Calculated properties

| Crystal | Symmetry | System | Functional | Remark | Result | experiment |
|---|---|---|---|---|---|---|
| Sr2In2Ta3O10 | I4/mmm | - | r²SCAN+rVV10 | - | net magnetization 0.00 μ_B/atom | - |
| CuBeGaSe3 | Cc | - | r²SCAN+rVV10 | - | mean atomic volume 20.0 Å³ per atom | - |
| HgCd₃O₄ | #121 | - | r²SCANh | - | calculated smallest direct gap 0.22 eV; ρ 7.57 g cm⁻³; energy above the lowest-energy combination of other phases 126 meV atom⁻¹ | - |
| Fe₁₂Sb₂O₂₁ | #13 | (100) surface | r²SCAN+U | - | valence band maximum below the vacuum level 5.60 eV | - |
| Ca₂Pt | #62 | (100) surface | r2SCAN | - | workfunction 2.78 eV | - |
| CaThPd₆B | #160 | - | r2SCAN | - | mean atomic volume 16.7 Å³ per atom | - |
| SrAgGa₆ | #123 | - | r2SCAN | - | B_0 62 GPa | - |
| Ta₅Ag | #65 | - | r2SCAN | - | B_0 196 GPa | - |
| Ru₂W₃O₁₂ | #35 | - | r2SCAN | - | E_f -1.84 eV atom⁻¹ | - |
| MgBe₃Po₂Te₂ | #156 | - | r²SCAN+rVV10 | - | E_f -0.36 eV atom⁻¹ | - |
| V₂WRe₄Al | #139 | (100) surface | r2SCAN | - | workfunction 4.99 eV | - |
| B3C17 | R-3 | - | HSE06 | - | calculated smallest direct gap 1.59 eV | - |
| gamma-tricalcium phosphate | - | - | r2SCAN | - | ρ 3.48 g cm⁻³; energy above the lowest-energy combination of other phases 15 meV atom⁻¹; E_coh per atom 5.87 eV atom⁻¹ | density 3.47 g/cm³ (tuite); Ca3(PO4)2 (phase not stated): cohesive energy 7278 kJ/mol (298 K, enthalpy of atomisation at 298.15 K) |
| TiTa(PO₄)₃ | #161 | start: r²SCAN | GW (G0W0 from r²SCAN) | - | calculated band gap E_g 5.77 eV | - |
| NbON | P4/mmm | - | r²SCAN+rVV10 | - | ρ 5.81 g cm⁻³; energy above the lowest-energy combination of other phases 332 meV atom⁻¹; E_coh per atom 6.53 eV atom⁻¹; D(E_F) 0.29 per eV per atom | - |
| Ba₃Ag₂O₅ | #61 | - | r²SCAN, for its lowest face | - | specific surface energy 0.54 J/m²; ionization potential of the surface 4.37 eV | - |
| Sm₂Pt₃Ge₅ | #72 | (121) surface | r2SCAN | - | specific surface energy 1.01 J/m² | - |
| AlGeAsO₆ | #7 | - | r²SCAN+rVV10 | - | mean atomic volume 8.9 Å³ per atom | - |
| ZnNiGeO₄ | #91 | - | r²SCAN+U | - | E_f -1.74 eV atom⁻¹ | - |
| Hg3O2(SO4) | P31 | - | r²SCAN+rVV10 | - | E_f -0.94 eV atom⁻¹ | Hg3O2(SO4) (schuetteite, P3121): formation enthalpy -932.4 kJ/mol (298.15 K) |
| In₂AlI₅ | #12 | - | r2SCAN | - | E_f -0.66 eV atom⁻¹ | - |
| chalcopyrite cadmium germanium arsenide | - | - | r²SCAN+rVV10 | - | net magnetization 0.00 μ_B/atom | - |
| CuAlGe₂N₄ | #7 | (230) surface | r2SCAN | may be polar | specific surface energy 1.86 J/m² | - |
| Rb₂Cl | #164 | - | r²SCAN+rVV10 | - | net magnetization 0.00 μ_B/atom | - |
| ThNiIrGa2 | P4/nmm | - | r2SCAN | - | mean atomic volume 17.8 Å³ per atom | - |
| ZrGa₂Al | #119 | - | r2SCAN | - | mean atomic volume 17.3 Å³ per atom | - |
| LiCuO₂ | #141 | - | r²SCAN+U | - | ⟨γ⟩_Wulff 0.54 J/m²; fraction of the Wulff shape covered by the predominant {hkl} family 69 %; elongation of the Wulff polyhedron 1 | - |
| BaPbSe₂ | #15 | - | r2SCAN | - | mean atomic volume 34.1 Å³ per atom | - |
| Sr₄Ru₇Sb₈ | #12 | - | SCAN | - | ρ 7.71 g cm⁻³; D(E_F) 0.36 per eV per atom | - |
| Hf2TiCo2Hg2 | I4/mmm | - | r2SCAN | - | maximum local magnetic moment 1.34 μ_B; magnetic polarization J 0.20 T; absolute value of the spin polarization at E_F 26 %; energy by which FM order is favored over the best competing order 12 meV per magnetic atom | - |
| W₃Ge | #129 | - | the RPA on formation and cohesion (on r²SCAN's orbitals) | - | energy of formation from the elements within the RPA 0.05 eV atom⁻¹; RPA atomization energy per atom 7.24 eV atom⁻¹ | - |
| BaLu₂Te₄ | #62 | - | r2SCAN | - | net magnetization 0.00 μ_B/atom | - |